Relaxed structures from a DFT study of an O vacancy near the interface of nitrided SiO2 on 4H-SiC(11-20)

They can include metastable forms and reference structures, such as a clean host or a free molecule. Learned potentials proposed many of the starting structures, and made any amorphous part.

A periodic cell (C68H4N12O59Si107, charge -2), relaxed in r2SCAN:
250
Lattice="10.6618 0 0 0 10.0772 0 0.2082 1.0451 27.3764" pbc="T T T"
Si 2.658 0.167 0.621
C 2.737 2.126 0.562
Si 0.961 2.873 0.649
Si 8.037 0.391 0.748
Si 9.973 5.383 0.702
Si 6.219 7.809 0.741
C 6.328 9.68 0.714
Si 6.281 2.844 0.789
Si 4.609 5.279 0.797
Si 0.957 7.838 0.801
N 7.869 2.144 0.898
N 0.897 4.638 0.852
N 6.234 4.598 0.897
N 4.645 7.032 0.918
N 10.03 7.131 0.91
N 1.029 9.6 0.86
C 0.051 2.118 2.128
C 8.953 4.66 2.125
C 3.644 9.652 2.131
Si 0.095 0.229 2.192
Si 5.396 0.253 2.22
C 5.358 2.136 2.238
Si 3.595 2.738 2.212
Si 8.923 2.769 2.181
C 3.602 4.633 2.226
Si 1.839 5.264 2.218
Si 7.184 5.274 2.211
C 1.899 7.145 2.235
C 7.228 7.162 2.168
Si 3.668 7.748 2.235
Si 9.002 7.793 2.206
C 8.987 9.691 2.162
Si 2.738 0.204 3.725
Si 8.088 0.235 3.749
C 2.7 2.105 3.719
C 8.07 2.139 3.74
Si 0.928 2.743 3.726
Si 9.843 5.273 3.741
C 6.307 9.681 3.741
Si 6.281 2.757 3.765
C 0.955 4.634 3.75
C 6.303 4.649 3.76
Si 4.514 5.267 3.78
C 4.54 7.165 3.785
C 9.853 7.173 3.767
Si 0.981 7.788 3.78
Si 6.32 7.792 3.76
C 0.959 9.677 3.751
Si 0.072 0.224 5.292
Si 5.406 0.224 5.282
C 0.051 2.118 5.264
C 5.383 2.12 5.277
Si 3.604 2.739 5.274
Si 8.943 2.748 5.284
C 3.62 4.627 5.294
C 8.953 4.637 5.274
Si 1.844 5.26 5.295
Si 7.179 5.27 5.301
C 1.862 7.155 5.307
C 7.196 7.162 5.295
Si 3.638 7.788 5.31
Si 8.969 7.79 5.306
C 3.63 9.672 5.268
C 8.961 9.675 5.282
C 2.714 2.115 6.807
C 8.046 2.12 6.813
Si 0.942 2.742 6.809
Si 6.272 2.747 6.816
C 0.95 4.628 6.821
C 6.285 4.633 6.826
Si 4.511 5.264 6.835
Si 9.844 5.268 6.825
C 4.522 7.156 6.846
C 9.854 7.156 6.84
Si 0.966 7.784 6.84
Si 6.296 7.787 6.835
C 0.958 9.669 6.835
C 6.289 9.671 6.821
Si 2.729 10.298 6.82
Si 8.063 10.302 6.823
C 5.374 2.115 8.339
C 10.708 2.113 8.343
Si 3.601 2.741 8.351
Si 8.932 2.739 8.355
C 3.611 4.627 8.361
C 8.947 4.626 8.354
Si 1.837 5.258 8.361
Si 7.172 5.261 8.361
C 1.856 7.151 8.37
C 7.188 7.152 8.367
Si 3.631 7.783 8.375
Si 8.961 7.782 8.369
C 3.618 9.669 8.36
C 8.952 9.668 8.361
Si 0.064 10.295 8.37
Si 5.393 10.296 8.351
C 2.705 2.112 9.897
C 8.035 2.109 9.891
Si 0.928 2.732 9.886
Si 6.263 2.741 9.872
C 0.94 4.618 9.891
C 6.271 4.626 9.891
Si 4.502 5.261 9.896
Si 9.829 5.255 9.894
C 9.851 7.146 9.905
C 4.524 7.154 9.918
Si 0.962 7.775 9.899
Si 6.298 7.781 9.896
C 0.951 9.662 9.926
C 6.283 9.665 9.886
Si 2.723 10.294 9.9
Si 8.056 10.293 9.9
C 5.374 2.119 11.406
C 10.693 2.102 11.425
Si 3.587 2.74 11.435
Si 8.907 2.717 11.442
C 3.613 4.631 11.43
C 8.915 4.607 11.428
Si 1.828 5.242 11.419
Si 7.145 5.258 11.427
C 1.863 7.146 11.42
C 7.191 7.152 11.433
Si 3.642 7.777 11.447
Si 8.978 7.775 11.437
C 8.941 9.662 11.444
Si 5.404 10.293 11.407
C 3.613 9.672 11.453
Si 10.715 10.278 11.467
Si 9.836 5.251 12.925
C 2.657 2.118 13.025
C 8.012 2.094 13.029
Si 0.881 2.694 12.99
Si 6.247 2.744 12.953
C 0.919 4.595 12.967
C 6.246 4.63 13.002
Si 4.47 5.266 12.985
C 4.564 7.144 13.022
C 9.905 7.129 12.962
Si 0.997 7.769 12.957
Si 6.337 7.769 12.985
C 6.294 9.662 12.962
Si 2.702 10.311 12.989
Si 8.076 10.259 13.011
C 0.951 9.653 13.077
N 5.214 2.123 14.243
N 2.015 7.096 14.237
N 10.573 1.976 14.322
N 3.467 4.606 14.314
N 7.329 7.094 14.298
Si 3.631 2.853 14.441
Si 7.226 5.341 14.431
Si 1.853 5.363 14.394
N 9.017 9.53 14.367
Si 5.343 10.438 14.356
Si 8.988 2.742 14.519
C 8.972 4.641 14.512
Si 8.992 7.713 14.505
Si 3.592 7.8 14.459
C 3.65 9.665 14.477
Si 10.589 10.295 14.546
H 3.133 10.019 15.378
O 6.333 10.13 15.595
O 0.844 5.24 15.706
H 8.413 2.253 15.795
O 6.454 4.888 15.793
Si 9.897 5.679 15.786
O 4.173 7.299 15.904
O 3.149 2.499 15.991
O 0.442 9.872 16.093
O 4.153 4.675 17.126
Si 5.739 5.033 17.203
Si 6.38 10.004 17.165
O 9.449 5.356 17.343
Si 3.33 3.314 17.388
Si 4.634 7.57 17.414
O 5.136 9.091 17.632
O 7.769 9.339 17.603
Si 0.534 9.977 17.712
O 6.384 1.38 17.828
O 5.839 6.544 17.762
O 1.895 3.599 18.047
O 0.396 1.448 18.126
O 6.4 3.986 18.241
O 1.95 9.436 18.292
O 4.195 2.509 18.518
O 3.418 7.316 18.457
O 10.075 9.167 18.589
Si 5.804 2.567 18.721
Si 9.83 5.134 18.89
Si 0.897 2.721 18.961
Si 8.521 9.32 19.021
O 10.242 3.61 19.253
O 0.43 6.083 19.297
Si 2.753 8.491 19.337
O 7.88 8.083 19.842
O 8.608 5.553 19.884
O 8.26 10.637 19.944
O 3.968 9.276 20.056
O 6.284 2.366 20.239
O 1.699 2.281 20.298
O 1.804 7.901 20.515
Si 0.659 6.794 20.735
Si 8.434 6.902 20.779
Si 7.192 1.241 20.964
O 9.91 7.427 21.235
Si 4.548 9.807 21.459
O 6.132 10.182 21.456
O 3.709 1.077 21.73
Si 2.314 1.881 21.726
O 1.023 5.704 21.884
O 7.479 6.645 22.046
O 8.041 1.985 22.129
O 1.181 0.985 22.47
O 2.658 3.18 22.633
O 9.684 4.114 22.644
O 4.298 8.648 22.558
O 7.005 4.244 22.951
Si 8.322 3.292 23.054
Si 0.178 5.16 23.163
Si 6.844 5.824 23.306
O 5.305 6.342 23.538
Si 4.943 7.918 23.849
O 10.166 6.37 23.963
O 6.402 8.553 24.064
Si 1.03 10.855 24.072
Si 2.328 3.408 24.206
O 1.211 4.56 24.239
O 10.137 10.743 24.421
O 1.915 9.6 24.527
O 8.585 2.801 24.578
O 7.69 6.005 24.681
O 1.652 2.074 24.814
O 8.895 8.274 25.041
O 7.57 10.536 25.009
O 3.613 3.76 25.092
Si 9.106 6.674 25.132
O 4.006 8.233 25.134
Si 8.904 1.344 25.209
Si 7.44 8.949 25.216
Si 2.853 9.185 25.788
Si 4.058 3.993 26.638
O 9.563 6.134 26.579
O 6.92 8.403 26.631
O 3.408 10.502 26.608
O 9.19 1.311 26.783
O 5.612 3.473 26.821
H 0.435 3.612 26.781
O 4.134 5.622 26.849
O 1.894 8.373 26.799
H 5.99 11.073 27.205

A periodic cell (C68H4N12O59Si107, charge +1, net moment 1 μB), relaxed in r2SCAN:
250
Lattice="10.6618 0 0 0 10.0772 0 0.2082 1.0451 27.3764" pbc="T T T"
Si 2.633 0.17 0.594
C 2.723 2.13 0.56
Si 0.948 2.881 0.632
Si 8.015 0.4 0.723
Si 9.949 5.386 0.685
Si 6.193 7.817 0.709
C 6.302 9.69 0.701
Si 6.268 2.854 0.778
Si 4.587 5.286 0.773
Si 0.934 7.841 0.771
N 7.853 2.151 0.909
N 0.873 4.643 0.854
N 6.211 4.606 0.898
N 4.621 7.037 0.91
N 10.009 7.136 0.905
N 1.004 9.604 0.852
C 0.041 2.127 2.132
C 8.933 4.667 2.129
C 3.617 9.658 2.128
Si 0.073 0.239 2.167
Si 5.374 0.264 2.196
C 5.347 2.146 2.244
Si 3.582 2.744 2.197
Si 8.912 2.777 2.172
C 3.582 4.641 2.219
Si 1.819 5.273 2.2
Si 7.164 5.284 2.195
C 1.872 7.153 2.223
C 7.202 7.171 2.153
Si 3.643 7.753 2.206
Si 8.977 7.8 2.18
C 8.961 9.7 2.157
Si 2.718 0.217 3.706
Si 8.068 0.247 3.729
C 2.693 2.117 3.726
C 8.063 2.15 3.75
Si 0.918 2.751 3.717
C 0.934 4.644 3.749
Si 9.821 5.282 3.725
Si 6.296 7.798 3.729
C 0.938 9.685 3.741
C 6.285 9.69 3.728
Si 6.271 2.766 3.758
C 6.284 4.66 3.76
Si 4.493 5.273 3.757
C 4.516 7.174 3.768
C 9.829 7.183 3.754
Si 0.956 7.793 3.753
Si 0.06 0.238 5.277
Si 5.393 0.238 5.266
C 0.05 2.131 5.275
C 5.381 2.133 5.288
Si 3.599 2.749 5.269
Si 8.939 2.76 5.282
C 3.604 4.639 5.291
C 8.939 4.65 5.277
Si 1.827 5.271 5.281
Si 7.164 5.282 5.286
C 1.84 7.168 5.292
C 7.174 7.176 5.279
Si 3.619 7.795 5.287
Si 8.948 7.799 5.284
C 3.613 9.684 5.265
C 8.944 9.687 5.278
C 2.716 2.13 6.82
C 8.048 2.135 6.826
Si 0.941 2.754 6.809
Si 6.27 2.759 6.816
C 0.942 4.643 6.826
C 6.275 4.648 6.83
Si 4.497 5.274 6.821
Si 9.831 5.277 6.814
C 4.503 7.17 6.832
C 9.836 7.171 6.83
Si 0.951 7.795 6.82
Si 6.278 7.797 6.809
C 0.947 9.682 6.828
C 6.276 9.685 6.813
Si 2.722 10.314 6.808
Si 8.053 10.318 6.808
Si 5.385 10.318 8.34
C 5.38 2.134 8.354
C 10.714 2.129 8.357
Si 3.604 2.755 8.357
Si 8.938 2.756 8.355
C 3.608 4.644 8.363
C 8.941 4.645 8.364
Si 1.832 5.273 8.355
Si 7.166 5.277 8.357
C 1.838 7.168 8.362
C 7.17 7.171 8.354
Si 3.614 7.796 8.36
Si 8.943 7.796 8.352
C 3.608 9.685 8.36
C 8.944 9.682 8.356
Si 10.721 10.314 8.362
C 2.711 2.13 9.911
C 8.044 2.134 9.902
Si 0.935 2.747 9.892
Si 6.264 2.76 9.882
C 0.943 4.637 9.899
C 6.278 4.649 9.903
Si 4.5 5.274 9.892
Si 9.831 5.263 9.9
C 4.507 7.173 9.909
C 9.844 7.162 9.906
Si 0.962 7.791 9.893
Si 6.279 7.798 9.877
C 0.946 9.678 9.923
C 6.276 9.685 9.88
Si 2.722 10.312 9.901
Si 8.052 10.319 9.878
C 5.377 2.144 11.418
C 10.705 2.121 11.435
Si 8.925 2.747 11.44
Si 3.589 2.759 11.449
C 3.624 4.651 11.435
Si 1.837 5.256 11.426
Si 7.158 5.272 11.438
C 1.844 7.165 11.429
C 7.173 7.175 11.429
Si 3.625 7.794 11.445
Si 8.943 7.803 11.396
C 8.939 9.685 11.433
Si 5.385 10.322 11.399
C 8.937 4.643 11.459
C 3.605 9.688 11.455
Si 10.724 10.303 11.466
C 6.28 9.686 12.945
Si 8.032 10.335 12.946
C 2.669 2.134 13.041
C 8.004 2.124 12.997
Si 0.896 2.707 12.997
Si 6.24 2.767 12.967
C 0.943 4.613 12.982
C 6.282 4.657 13.023
Si 9.855 5.239 12.996
Si 4.493 5.277 12.992
C 9.919 7.139 13.023
C 4.537 7.162 13.023
Si 1.031 7.778 12.996
Si 6.274 7.8 12.955
Si 2.713 10.329 13.007
C 0.954 9.66 13.082
Si 8.803 7.942 14.182
N 10.562 1.978 14.298
N 5.233 2.13 14.256
N 3.52 4.61 14.304
N 2.012 7.08 14.275
N 7.322 7.132 14.286
N 8.988 9.619 14.308
Si 1.914 5.334 14.413
Si 5.349 10.448 14.382
Si 8.959 2.701 14.512
Si 3.652 2.86 14.473
Si 7.265 5.339 14.485
Si 3.591 7.809 14.505
C 3.65 9.676 14.489
C 9.005 4.616 14.553
Si 10.62 10.323 14.557
H 3.145 10.038 15.396
O 6.361 10.087 15.578
H 8.332 2.177 15.744
O 1.026 5.014 15.75
O 6.465 4.952 15.821
O 4.196 7.307 15.92
O 3.151 2.51 15.997
Si 10.148 4.538 16.082
O 0.393 9.852 16.08
O 4.157 4.675 17.123
Si 5.736 5.049 17.247
Si 6.398 10.007 17.169
Si 3.339 3.312 17.418
O 9.569 5.271 17.42
Si 4.634 7.592 17.454
O 5.134 9.118 17.622
O 7.778 9.323 17.593
Si 0.526 9.964 17.727
O 6.413 1.411 17.758
O 5.837 6.562 17.79
O 0.386 1.441 18.105
O 1.898 3.568 18.073
O 6.418 3.988 18.242
O 1.954 9.431 18.258
O 4.224 2.497 18.509
O 3.415 7.337 18.476
O 10.073 9.134 18.572
Si 5.834 2.556 18.716
Si 0.925 2.664 19.004
Si 9.884 5.085 19.015
Si 8.521 9.286 19.029
O 10.291 3.559 19.365
O 0.468 6.055 19.375
Si 2.746 8.52 19.356
O 7.882 8.037 19.82
O 8.625 5.525 19.93
O 8.267 10.604 19.939
O 3.956 9.327 20.053
O 6.31 2.331 20.221
O 1.77 2.167 20.279
O 1.789 7.948 20.528
Si 0.674 6.819 20.794
Si 8.436 6.892 20.807
Si 7.211 1.214 20.975
O 9.905 7.436 21.255
Si 4.559 9.795 21.477
O 6.146 10.159 21.461
Si 2.331 1.838 21.75
O 3.737 1.06 21.816
O 1.052 5.746 21.947
O 8.066 1.974 22.12
O 7.468 6.646 22.061
O 1.172 0.958 22.469
O 4.296 8.601 22.534
O 2.619 3.173 22.623
O 9.7 4.119 22.644
O 7.015 4.23 22.939
Si 8.338 3.288 23.043
Si 0.186 5.16 23.192
Si 6.833 5.802 23.308
O 5.294 6.313 23.549
Si 4.935 7.89 23.837
O 10.162 6.363 23.992
O 6.388 8.541 24.051
Si 1.016 10.834 24.068
Si 2.31 3.388 24.2
O 1.204 4.546 24.276
O 10.127 10.715 24.43
O 1.902 9.578 24.524
O 8.593 2.795 24.571
O 7.671 5.989 24.691
O 1.644 2.051 24.817
O 7.554 10.533 25.017
O 3.607 3.733 25.084
Si 9.08 6.664 25.131
O 4.006 8.222 25.133
O 8.879 8.265 25.055
Si 8.894 1.336 25.192
Si 7.424 8.943 25.196
Si 2.847 9.169 25.768
Si 4.046 3.99 26.613
O 9.523 6.123 26.592
O 6.895 8.401 26.619
O 3.391 10.489 26.612
O 9.173 1.316 26.779
O 5.598 3.472 26.828
H 0.407 3.614 26.778
O 4.113 5.618 26.842
O 1.889 8.364 26.798
H 5.971 11.081 27.186

A periodic cell (C68H4N12O59Si107, charge -2), relaxed in r2SCAN:
250
Lattice="10.6618 0 0 0 10.0772 0 0.2082 1.0451 27.3764" pbc="T T T"
Si 2.631 0.161 0.605
C 2.717 2.122 0.562
Si 0.941 2.871 0.64
Si 8.012 0.392 0.73
Si 9.945 5.376 0.681
Si 6.195 7.805 0.719
C 6.299 9.679 0.702
Si 6.26 2.843 0.784
N 0.871 4.635 0.848
Si 4.583 5.277 0.784
Si 0.932 7.831 0.775
N 1.001 9.595 0.848
N 7.847 2.143 0.903
N 6.207 4.596 0.894
N 4.619 7.029 0.906
N 10.005 7.127 0.894
C 0.035 2.117 2.129
C 8.929 4.657 2.118
C 3.615 9.649 2.127
Si 0.072 0.228 2.176
Si 5.372 0.252 2.206
C 5.341 2.136 2.241
Si 3.577 2.735 2.209
Si 8.905 2.767 2.178
C 3.577 4.632 2.22
Si 1.813 5.262 2.208
Si 7.159 5.273 2.202
C 1.87 7.143 2.219
C 7.201 7.16 2.154
Si 3.642 7.742 2.216
Si 8.976 7.788 2.185
C 8.958 9.69 2.153
Si 2.715 0.208 3.72
Si 8.065 0.237 3.74
C 2.688 2.107 3.724
C 8.058 2.141 3.744
Si 0.912 2.741 3.729
C 0.93 4.635 3.745
Si 9.816 5.272 3.732
C 9.826 7.174 3.746
Si 6.295 7.788 3.746
C 0.934 9.676 3.738
C 6.281 9.68 3.728
Si 6.265 2.756 3.768
C 6.28 4.65 3.756
Si 4.489 5.263 3.771
C 4.513 7.165 3.768
Si 0.954 7.783 3.763
Si 0.056 0.228 5.292
Si 5.39 0.226 5.284
C 0.043 2.123 5.271
C 5.375 2.123 5.282
Si 3.594 2.739 5.285
Si 8.931 2.75 5.294
C 3.599 4.63 5.289
C 8.933 4.64 5.267
Si 1.821 5.262 5.295
Si 7.158 5.272 5.299
C 1.838 7.16 5.287
C 7.171 7.166 5.281
Si 3.618 7.785 5.306
Si 8.947 7.789 5.295
C 3.61 9.674 5.264
C 8.941 9.678 5.272
C 2.709 2.121 6.816
C 8.041 2.126 6.818
Si 0.933 2.746 6.826
Si 6.263 2.748 6.83
C 0.935 4.635 6.82
C 6.268 4.638 6.821
Si 4.491 5.265 6.839
Si 9.823 5.27 6.826
C 4.502 7.161 6.834
C 9.833 7.164 6.817
Si 0.948 7.785 6.837
Si 6.279 7.786 6.84
C 0.943 9.675 6.824
C 6.273 9.674 6.811
Si 2.719 10.304 6.827
Si 8.05 10.307 6.827
C 5.371 2.119 8.342
C 8.931 4.636 8.348
C 8.94 9.675 8.349
C 10.705 2.123 8.351
Si 3.598 2.746 8.374
Si 8.927 2.748 8.373
C 3.599 4.636 8.36
Si 1.824 5.268 8.372
Si 7.157 5.269 8.373
C 1.842 7.163 8.355
C 7.168 7.162 8.367
Si 3.618 7.786 8.391
Si 8.946 7.785 8.371
C 3.607 9.674 8.357
Si 5.385 10.301 8.366
Si 10.714 10.305 8.382
C 2.7 2.122 9.903
C 8.033 2.123 9.892
Si 0.923 2.747 9.909
Si 6.253 2.746 9.891
C 0.927 4.636 9.89
C 6.262 4.631 9.881
Si 4.494 5.269 9.913
Si 9.812 5.272 9.907
C 4.514 7.164 9.917
C 9.844 7.164 9.878
Si 0.958 7.785 9.911
Si 6.294 7.78 9.95
C 0.942 9.676 9.916
C 6.277 9.666 9.88
Si 2.719 10.299 9.921
Si 8.05 10.304 9.906
C 5.355 2.113 11.386
C 10.697 2.125 11.431
C 8.912 4.63 11.426
C 3.594 4.651 11.427
Si 1.817 5.272 11.439
Si 7.131 5.258 11.449
C 1.855 7.174 11.427
Si 8.962 7.787 11.446
C 3.605 9.676 11.448
C 8.935 9.682 11.424
Si 5.39 10.297 11.426
Si 8.91 2.746 11.457
Si 3.587 2.759 11.453
C 7.204 7.14 11.452
Si 3.664 7.78 11.499
Si 10.706 10.303 11.482
Si 6.23 2.726 12.946
C 6.201 4.559 12.948
C 9.871 7.174 12.944
C 6.277 9.713 12.939
C 2.661 2.141 13.025
C 8.009 2.125 12.995
Si 0.889 2.745 13.004
C 0.91 4.635 12.961
Si 4.471 5.284 13.002
Si 9.805 5.294 12.967
Si 0.967 7.788 12.995
Si 2.701 10.329 12.996
Si 8.053 10.308 12.999
C 4.622 7.157 13.056
C 0.949 9.684 13.069
Si 6.609 7.732 13.192
N 2.019 7.113 14.233
N 5.211 2.129 14.252
N 10.6 2.054 14.318
N 3.452 4.62 14.317
N 9.04 9.744 14.332
Si 5.337 10.443 14.337
Si 1.822 5.384 14.425
Si 7.166 5.368 14.36
Si 8.792 7.97 14.368
Si 8.979 2.773 14.498
Si 3.637 2.875 14.458
C 8.943 4.633 14.493
Si 3.606 7.807 14.459
C 3.642 9.675 14.466
Si 10.613 10.388 14.55
H 3.129 10.027 15.371
O 6.3 10.063 15.582
O 6.396 4.869 15.747
O 0.802 5.23 15.697
H 8.404 2.243 15.755
N 9.262 7.183 15.761
Si 9.808 5.622 15.866
O 4.17 7.342 15.923
O 3.144 2.513 15.999
O 0.481 9.947 16.072
O 4.134 4.692 17.145
Si 5.732 5.038 17.173
Si 6.377 10.01 17.154
Si 3.32 3.326 17.4
O 9.501 4.975 17.374
Si 4.648 7.583 17.433
O 7.772 9.379 17.592
O 5.849 6.546 17.744
O 5.15 9.101 17.683
Si 0.529 9.966 17.69
O 6.377 1.413 17.759
O 1.886 3.578 18.079
O 0.386 1.426 18.159
O 6.391 4.003 18.234
O 1.951 9.416 18.256
O 4.198 2.514 18.519
O 3.449 7.317 18.495
O 10.088 9.145 18.578
Si 5.81 2.574 18.689
Si 9.84 5.003 18.924
Si 0.928 2.668 19.005
Si 8.532 9.278 18.988
O 0.401 6.035 19.282
Si 2.732 8.493 19.327
O 10.315 3.542 19.464
O 7.885 8.025 19.788
O 8.603 5.474 19.894
O 8.272 10.575 19.955
O 3.899 9.329 20.077
O 6.3 2.328 20.204
O 1.808 2.172 20.28
O 1.772 7.885 20.491
Si 0.639 6.765 20.7
Si 8.423 6.849 20.735
Si 7.197 1.202 20.936
O 9.888 7.376 21.228
O 6.131 10.152 21.45
Si 4.546 9.788 21.468
Si 2.345 1.84 21.741
O 3.739 1.046 21.867
O 1.025 5.693 21.873
O 7.455 6.62 22.014
O 8.034 1.957 22.117
O 1.17 0.979 22.473
O 4.301 8.592 22.537
O 2.642 3.17 22.63
O 9.67 4.109 22.648
O 6.99 4.216 22.941
Si 8.312 3.269 23.026
Si 10.835 5.154 23.139
Si 6.839 5.799 23.274
O 5.301 6.308 23.55
Si 4.937 7.885 23.833
O 10.178 6.366 23.96
O 6.392 8.53 24.059
Si 1.018 10.846 24.065
Si 2.304 3.395 24.192
O 1.193 4.548 24.235
O 10.13 10.717 24.436
O 1.905 9.59 24.524
O 8.571 2.781 24.561
O 7.689 5.987 24.654
O 1.636 2.063 24.822
O 8.886 8.257 25.049
O 7.555 10.517 25.017
O 3.59 3.747 25.091
Si 9.099 6.655 25.105
O 4.003 8.22 25.129
Si 8.888 1.331 25.191
Si 7.429 8.928 25.201
Si 2.847 9.17 25.769
Si 4.035 3.987 26.624
O 9.538 6.118 26.569
O 6.904 8.39 26.624
O 3.391 10.487 26.611
O 9.165 1.314 26.776
O 5.589 3.468 26.826
H 0.411 3.609 26.777
O 4.108 5.615 26.845
O 1.884 8.363 26.79
H 5.966 11.069 27.189

A periodic cell (C68H4N12O59Si107, charge -1, net moment 1 μB), relaxed in r2SCAN:
250
Lattice="10.6618 0 0 0 10.0772 0 0.2082 1.0451 27.3764" pbc="T T T"
Si 2.638 0.162 0.613
C 2.725 2.12 0.568
Si 8.021 0.388 0.74
Si 0.95 2.869 0.651
Si 9.953 5.376 0.691
Si 6.2 7.805 0.723
C 6.309 9.678 0.707
Si 6.268 2.839 0.793
Si 4.591 5.274 0.787
Si 0.938 7.83 0.78
N 7.856 2.139 0.912
N 0.878 4.633 0.852
N 6.215 4.592 0.899
N 4.626 7.026 0.905
N 10.012 7.125 0.9
N 1.008 9.593 0.854
C 0.042 2.114 2.14
C 8.937 4.654 2.126
C 3.624 9.647 2.129
Si 0.08 0.225 2.183
Si 5.38 0.248 2.21
Si 3.583 2.733 2.214
Si 8.914 2.764 2.186
C 3.585 4.628 2.224
Si 1.823 5.259 2.21
Si 7.167 5.271 2.204
C 1.88 7.139 2.22
C 7.21 7.157 2.154
Si 3.651 7.741 2.216
Si 8.984 7.787 2.188
C 8.968 9.686 2.16
C 5.348 2.133 2.251
Si 2.723 0.202 3.719
Si 8.074 0.234 3.746
C 2.696 2.103 3.734
Si 0.921 2.738 3.733
Si 9.827 5.269 3.734
Si 6.303 7.786 3.74
C 0.944 9.673 3.745
C 6.291 9.677 3.734
C 8.066 2.136 3.755
Si 6.275 2.753 3.774
C 0.939 4.63 3.751
C 6.289 4.646 3.762
Si 4.499 5.262 3.77
C 4.523 7.16 3.768
C 9.836 7.168 3.75
Si 0.963 7.782 3.763
Si 0.066 0.219 5.289
Si 5.402 0.222 5.28
C 0.051 2.116 5.282
C 5.383 2.118 5.295
Si 3.603 2.735 5.284
Si 8.94 2.745 5.297
C 3.611 4.624 5.294
C 8.944 4.634 5.276
Si 1.833 5.259 5.288
Si 7.17 5.268 5.294
C 1.851 7.154 5.288
C 7.184 7.161 5.278
Si 3.628 7.782 5.292
Si 8.96 7.786 5.29
C 3.62 9.67 5.266
C 8.952 9.673 5.28
C 2.719 2.116 6.826
C 8.051 2.12 6.835
Si 0.945 2.74 6.824
Si 6.275 2.744 6.83
C 0.948 4.628 6.824
C 6.281 4.633 6.829
Si 4.505 5.262 6.83
Si 9.838 5.266 6.819
C 4.513 7.156 6.827
C 9.845 7.156 6.822
Si 0.956 7.783 6.823
Si 6.286 7.786 6.821
C 0.955 9.669 6.831
C 6.286 9.671 6.817
Si 2.727 10.302 6.823
Si 8.059 10.303 6.824
C 7.185 7.155 8.348
C 5.384 2.116 8.361
C 10.717 2.113 8.364
Si 3.608 2.74 8.368
Si 8.942 2.738 8.373
C 3.614 4.628 8.364
C 8.949 4.626 8.357
Si 1.838 5.259 8.358
Si 7.174 5.264 8.359
C 1.853 7.154 8.351
Si 3.632 7.782 8.363
Si 8.961 7.78 8.355
C 3.62 9.67 8.36
C 8.955 9.668 8.362
Si 0.072 10.295 8.374
Si 5.399 10.293 8.353
C 2.718 2.116 9.918
C 8.049 2.113 9.915
Si 0.939 2.734 9.904
Si 6.275 2.742 9.893
C 0.947 4.622 9.896
C 6.281 4.63 9.895
Si 4.509 5.263 9.894
Si 9.834 5.256 9.893
C 9.852 7.15 9.888
C 4.525 7.156 9.902
Si 0.965 7.778 9.887
Si 6.298 7.783 9.883
C 0.96 9.664 9.925
C 6.292 9.667 9.886
Si 2.731 10.298 9.905
Si 8.065 10.299 9.906
C 5.391 2.123 11.426
C 10.71 2.106 11.445
C 3.628 4.635 11.434
C 8.929 4.612 11.434
Si 1.842 5.247 11.422
Si 7.159 5.263 11.429
C 1.87 7.153 11.405
C 7.197 7.16 11.417
Si 3.651 7.779 11.439
Si 8.987 7.778 11.427
C 8.955 9.668 11.45
Si 5.42 10.297 11.415
Si 3.602 2.743 11.455
Si 8.924 2.719 11.465
C 3.628 9.676 11.454
Si 10.732 10.281 11.474
Si 9.853 5.254 12.93
C 9.917 7.135 12.947
Si 1.011 7.776 12.947
C 2.675 2.123 13.041
Si 0.9 2.696 13.009
Si 6.262 2.747 12.975
C 0.938 4.599 12.974
C 6.264 4.635 13.007
Si 4.483 5.271 12.991
C 4.574 7.152 13.01
Si 6.344 7.776 12.977
C 6.311 9.668 12.964
Si 2.72 10.318 12.998
Si 8.092 10.259 13.026
C 8.033 2.098 13.057
C 0.969 9.66 13.079
N 2.032 7.106 14.22
N 10.59 1.978 14.337
N 5.23 2.129 14.259
N 3.484 4.614 14.318
N 7.341 7.101 14.283
Si 7.238 5.348 14.44
Si 1.871 5.375 14.399
N 9.041 9.522 14.372
Si 5.362 10.442 14.368
Si 9.01 2.752 14.546
Si 3.647 2.86 14.461
C 8.991 4.658 14.519
Si 9.001 7.714 14.492
Si 3.608 7.807 14.458
C 3.669 9.67 14.48
Si 10.613 10.295 14.563
H 3.153 10.021 15.384
O 6.363 10.132 15.594
O 0.853 5.274 15.703
H 8.435 2.272 15.824
O 6.469 4.897 15.797
Si 9.907 5.703 15.798
O 4.189 7.292 15.892
O 3.158 2.505 16.001
O 0.464 9.86 16.096
O 4.164 4.679 17.122
Si 5.749 5.037 17.211
Si 6.388 10.008 17.169
O 9.454 5.39 17.345
Si 3.337 3.323 17.403
Si 4.638 7.572 17.41
O 5.135 9.096 17.61
O 7.774 9.341 17.608
Si 0.546 9.979 17.721
O 6.379 1.387 17.822
O 5.847 6.551 17.759
O 1.896 3.609 18.046
O 0.402 1.456 18.106
O 6.411 3.987 18.242
O 1.961 9.444 18.301
O 3.414 7.316 18.439
O 4.2 2.521 18.532
O 10.081 9.171 18.588
Si 5.811 2.571 18.729
Si 9.832 5.143 18.895
Si 0.893 2.726 18.953
Si 8.527 9.322 19.028
O 10.232 3.611 19.228
O 0.437 6.079 19.305
Si 2.762 8.487 19.338
O 7.886 8.084 19.843
O 8.608 5.557 19.886
O 8.264 10.639 19.948
O 3.99 9.257 20.048
O 6.294 2.368 20.243
O 1.685 2.283 20.293
O 1.814 7.897 20.515
Si 0.665 6.794 20.743
Si 8.438 6.905 20.784
Si 7.196 1.239 20.971
O 9.915 7.427 21.239
Si 4.548 9.804 21.454
O 6.131 10.184 21.461
O 3.696 1.069 21.708
Si 2.304 1.875 21.717
O 1.027 5.704 21.892
O 7.478 6.646 22.047
O 8.046 1.98 22.136
O 1.169 0.982 22.462
O 2.652 3.171 22.63
O 9.685 4.112 22.646
O 4.289 8.65 22.557
O 7.003 4.241 22.948
Si 8.322 3.292 23.055
Si 0.179 5.157 23.166
Si 6.837 5.82 23.3
O 5.298 6.338 23.532
Si 4.936 7.914 23.841
O 10.165 6.366 23.969
O 6.395 8.55 24.055
Si 1.019 10.85 24.062
Si 2.32 3.397 24.2
O 1.211 4.556 24.244
O 10.128 10.735 24.423
O 1.907 9.594 24.517
O 8.582 2.801 24.582
O 7.679 6.003 24.679
O 1.641 2.066 24.812
O 8.888 8.269 25.045
O 7.561 10.534 25.012
O 3.607 3.74 25.093
Si 9.095 6.668 25.126
O 4.002 8.229 25.133
Si 8.896 1.342 25.202
Si 7.432 8.945 25.205
Si 2.842 9.178 25.774
Si 4.046 3.982 26.633
O 9.54 6.123 26.578
O 6.906 8.399 26.621
O 3.389 10.493 26.61
O 9.176 1.31 26.783
O 5.599 3.462 26.833
H 0.418 3.603 26.789
O 4.117 5.611 26.847
O 1.879 8.365 26.787
H 5.975 11.072 27.196
